Simulation summary

[r²SCAN] underdense amorphous InGaZnO4 of density 5.24 g/cm³, In atom (neighbours O at 2.07, 2.09, 2.13, 2.13 and 2.21 Å; nearest metal Ga at 3.03 Å; 2.12 Å from the defect) at an O vacancy (charge +1; the missing O was bonded to 2 In and 2 Zn; nearest metals In at 1.8 Å, In at 2.1 Å, Zn at 2.2 Å, Zn at 2.3 Å and Ga at 3.4 Å) (remark: a learned potential made the glass; this form is never the stable one in HSE06): site-projected s spin magnetisation (PAW sphere) = 0.006 electrons, atomic p spin population (PAW sphere) = 0.014 electrons, d component of the site-projected spin magnetisation (PAW sphere) = 0.013 electrons
[HSE06 on r2SCAN geometries] a-InGaZnO (In:Ga:Zn = 1:2:1), O atom (neighbours Ga at 1.80 Å (which has 3 O), In at 2.15 Å (5 O), In at 2.25 Å (6 O); 2.72 Å from the defect) at an O vacancy holding one H (charge 0; as H on metal; the missing O was bonded to 1 In, 1 Ga and 1 Zn; nearest metals In at 2.0 Å, Zn at 2.1 Å, Ga at 2.5 Å, Ga at 3.2 Å and Zn at 3.5 Å) (remark: a learned potential made the glass; this form is never the stable one in HSE06): site-projected s spin magnetisation (PAW sphere) = 0.006 electrons, atomic p spin population (PAW sphere) = 0.074 electrons
[LAK on r2SCAN geometries] a-InGaZnO (In:Ga:Zn = 1:3:2), In atom (neighbours O at 2.05, 2.07, 2.14, 2.15 and 2.40 Å; nearest metal In at 3.35 Å; 4.3 Å from the defect) at an O vacancy (charge +1; the missing O was bonded to 2 Ga and 1 Zn; nearest metals Ga at 1.7 Å, Ga at 1.8 Å, Zn at 2.0 Å, Ga at 2.7 Å and Zn at 3.4 Å) (remark: a learned potential made the glass; this form is never the stable one in HSE06): site-projected s spin magnetisation (PAW sphere) = 0.001 electrons, atomic p spin population (PAW sphere) = 0.001 electrons, d component of the site-projected spin magnetisation (PAW sphere) = 0.000 electrons
[LAK on r2SCAN geometries] amorphous ternary oxide containing indium and zinc in a mole ratio of 1 to 1, In atom (neighbours O at 2.04, 2.16, 2.31 and 2.41 Å; nearest metal Zn at 3.22 Å; 1.83 Å from the defect) with the most spin in its sphere at an O vacancy (charge +1; the missing O was bonded to 1 In and 3 Zn; nearest metals In at 1.8 Å, Zn at 1.9 Å, Zn at 2.2 Å, Zn at 2.6 Å and Zn at 3.3 Å) (remark: a learned potential made the glass; it may ionize in a larger cell; this form is never the stable one in HSE06): site-projected s spin magnetisation (PAW sphere) = 0.127 electrons, atomic p spin population (PAW sphere) = 0.082 electrons, d component of the site-projected spin magnetisation (PAW sphere) = -0.002 electrons
[LAK on r2SCAN geometries] amorphous In-Zn oxide (In:Zn = 1:2), O atom (neighbours Zn at 2.08 Å (which has 5 O), Zn at 2.09 Å (4 O), In at 2.12 Å (5 O), In at 2.12 Å (6 O); 2.42 Å from the defect) at interstitial H (charge 0; as H on metal; nearest metals Zn at 1.8 Å, Zn at 1.8 Å, Zn at 1.9 Å, Zn at 2.8 Å and In at 3.2 Å) (remark: a learned potential made the glass; this form is never the stable one in HSE06): site-projected s spin magnetisation (PAW sphere) = 0.004 electrons, atomic p spin population (PAW sphere) = 0.075 electrons
[LAK on r2SCAN geometries] amorphous ternary oxide containing indium and zinc in a mole ratio of 2 to 1, In atom (neighbours O at 2.07, 2.13, 2.20 and 2.41 Å; nearest metal In at 3.06 Å; 1.82 Å from the defect) with the most spin in its sphere at an O vacancy (charge +1; the missing O was bonded to 3 In and 1 Zn; nearest metals In at 1.8 Å, In at 2.2 Å, Zn at 2.2 Å, In at 2.8 Å and In at 3.6 Å) (remark: a learned potential made the glass; it may ionize in a larger cell; this form is never the stable one in HSE06): site-projected s spin magnetisation (PAW sphere) = 0.126 electrons, atomic p spin population (PAW sphere) = 0.069 electrons, d component of the site-projected spin magnetisation (PAW sphere) = 0.002 electrons
[r²SCAN] a-InGaZnO (In:Ga:Zn = 1:3:6), In atom (neighbours O at 2.17, 2.17, 2.18, 2.19, 2.25 and 2.25 Å; nearest metal Zn at 2.98 Å; 4.71 Å from the defect) at an O vacancy (charge +1; the missing O was bonded to 4 Zn; nearest metals Zn at 1.9 Å, Zn at 2.0 Å, Zn at 2.3 Å, Zn at 2.5 Å and Zn at 2.6 Å) (remark: a learned potential made the glass; it may ionize in a larger cell; this form is never the stable one in HSE06): site-projected s spin magnetisation (PAW sphere) = 0.004 electrons, atomic p spin population (PAW sphere) = 0.000 electrons, d component of the site-projected spin magnetisation (PAW sphere) = 0.000 electrons
[r²SCAN] amorphous In-Zn oxide (In:Zn = 1:3), Zn atom (neighbours O at 2.00, 2.01, 2.01 and 2.08 Å; H at 2.13 Å; nearest metal Zn at 2.91 Å; 2.13 Å from the defect) at interstitial H (charge 0; as H on metal; nearest metals Zn at 1.7 Å, Zn at 2.1 Å, Zn at 2.5 Å, Zn at 2.8 Å and Zn at 3.1 Å) (remark: a learned potential made the glass; the structure isn't a minimum in HSE06; this form is never the stable one in HSE06): site-projected s spin magnetisation (PAW sphere) = -0.004 electrons, atomic p spin population (PAW sphere) = -0.001 electrons, d component of the site-projected spin magnetisation (PAW sphere) = 0.021 electrons
[LAK on r2SCAN geometries] amorphous In-Ga oxide (In:Ga = 1:1), In atom (neighbours O at 2.08, 2.10, 2.13 and 2.33 Å; nearest metal Ga at 3.05 Å; 1.89 Å from the defect) with the most spin in its sphere at an O vacancy (charge +1; the missing O was bonded to 1 In and 2 Ga; nearest metals Ga at 1.7 Å, In at 1.9 Å, Ga at 2.6 Å, Ga at 3.3 Å and In at 3.4 Å) (remark: a learned potential made the glass; this form is never the stable one in HSE06): site-projected s spin magnetisation (PAW sphere) = 0.071 electrons, atomic p spin population (PAW sphere) = 0.090 electrons, d component of the site-projected spin magnetisation (PAW sphere) = 0.007 electrons
[LAK on r2SCAN geometries] Ga2O3 in the amorphous state, O atom (neighbours Ga at 1.85 Å (which has 4 O), Ga at 1.88 Å (5 O), Ga at 2.12 Å (6 O); 2.18 Å from the defect) at an O vacancy (charge +1; the missing O was bonded to 4 Ga; nearest metals Ga at 1.7 Å, Ga at 2.1 Å, Ga at 2.2 Å, Ga at 2.3 Å and Ga at 3.3 Å) (remark: a learned potential made the glass; this form is never the stable one in HSE06): site-projected s spin magnetisation (PAW sphere) = 0.008 electrons, atomic p spin population (PAW sphere) = 0.064 electrons
[LAK on r2SCAN geometries] amorphous ternary oxide containing gallium and zinc in a mole ratio of 1 to 2, Ga atom (neighbours O at 1.83, 1.85 and 1.88 Å; nearest metal Zn at 2.68 Å; 3.48 Å from the defect) with the most spin in its sphere at an O vacancy holding one H (charge 0; as H on metal; the missing O was bonded to 2 Ga and 2 Zn; nearest metals Ga at 1.8 Å, Zn at 2.6 Å, Zn at 2.8 Å, Zn at 3.3 Å and Ga at 3.4 Å) (remark: a learned potential made the glass; this form is never the stable one in HSE06): site-projected s spin magnetisation (PAW sphere) = 0.078 electrons, atomic p spin population (PAW sphere) = 0.103 electrons, d component of the site-projected spin magnetisation (PAW sphere) = 0.011 electrons
[HSE06 on r2SCAN geometries] amorphous ternary oxide containing indium and gallium in a mole ratio of 1 to 5, In atom (neighbours O at 2.12, 2.14, 2.17, 2.24 and 2.45 Å; nearest metal Ga at 3.09 Å; 2.21 Å from the defect) with the most spin in its sphere at an O vacancy (charge +1; the missing O was bonded to 2 In and 2 Ga; nearest metals Ga at 2.1 Å, In at 2.2 Å, In at 2.2 Å, Ga at 2.6 Å and Ga at 3.1 Å) (remark: a learned potential made the glass; this form is never the stable one in HSE06): site-projected s spin magnetisation (PAW sphere) = 0.073 electrons, atomic p spin population (PAW sphere) = 0.034 electrons, d component of the site-projected spin magnetisation (PAW sphere) = 0.008 electrons
[HSE06 on r2SCAN geometries] amorphous In-Ga-Zn oxide (In:Ga:Zn = 1:4:1), Ga atom (neighbours O at 1.91, 1.94, 1.94, 1.94 and 2.03 Å; nearest metal Ga at 2.87 Å; 2.43 Å from the defect) at an O vacancy (charge +1; the missing O was bonded to 2 Ga; nearest metals Ga at 1.9 Å, Ga at 2.4 Å, Zn at 2.7 Å, Ga at 2.9 Å and Zn at 3.0 Å) (remark: a learned potential made the glass; this form is never the stable one in HSE06): site-projected s spin magnetisation (PAW sphere) = 0.003 electrons, atomic p spin population (PAW sphere) = 0.006 electrons, d component of the site-projected spin magnetisation (PAW sphere) = 0.004 electrons
[r²SCAN] amorphous ternary oxide containing indium and gallium in a mole ratio of 1 to 2, Ga atom (neighbours O at 1.88, 1.94, 2.11 and 2.12 Å; nearest metal Ga at 2.87 Å; 1.88 Å from the defect) with the most spin in its sphere at an O vacancy (charge +1; the missing O was bonded to 2 In and 1 Ga; nearest metals Ga at 1.9 Å, In at 2.7 Å, Ga at 3.0 Å, Ga at 3.2 Å and In at 3.2 Å) (remark: a learned potential made the glass; it may ionize in a larger cell; this form is never the stable one in HSE06): site-projected s spin magnetisation (PAW sphere) = 0.194 electrons, atomic p spin population (PAW sphere) = 0.116 electrons, d component of the site-projected spin magnetisation (PAW sphere) = -0.003 electrons
[r²SCAN] a-InGaZnO (In:Ga:Zn = 3:1:1), In atom (neighbours O at 2.04, 2.06, 2.11 and 2.18 Å; nearest metal Ga at 3.06 Å; 2.29 Å from the defect) at an O vacancy (charge +1; the missing O was bonded to 2 In, 1 Ga and 1 Zn; nearest metals Ga at 1.6 Å, In at 2.2 Å, In at 2.3 Å, Zn at 2.6 Å and Ga at 3.2 Å) (remark: a learned potential made the glass; the structure isn't a minimum in HSE06; it may ionize in a larger cell; this form is never the stable one in HSE06): site-projected s spin magnetisation (PAW sphere) = 0.008 electrons, atomic p spin population (PAW sphere) = 0.001 electrons, d component of the site-projected spin magnetisation (PAW sphere) = 0.003 electrons
[r²SCAN] amorphous ternary oxide containing gallium and zinc in a mole ratio of 5 to 1, Ga atom (neighbours O at 1.84, 1.87 and 1.92 Å; nearest metal Ga at 2.98 Å; 1.61 Å from the defect) with the most spin in its sphere at an O vacancy (charge +1; the missing O was bonded to 2 Ga and 1 Zn; nearest metals Ga at 1.6 Å, Zn at 2.0 Å, Ga at 2.5 Å, Ga at 2.8 Å and Ga at 3.2 Å) (remark: a learned potential made the glass; this form is never the stable one in HSE06): site-projected s spin magnetisation (PAW sphere) = 0.150 electrons, atomic p spin population (PAW sphere) = 0.124 electrons, d component of the site-projected spin magnetisation (PAW sphere) = 0.003 electrons